{"formula": "Si4GeC3", "sg": "P-43m", "case": "-1.6% biaxial strain in the (001) plane", "xc": "HSE03", "calculated band gap Eg [eV]": 0.00}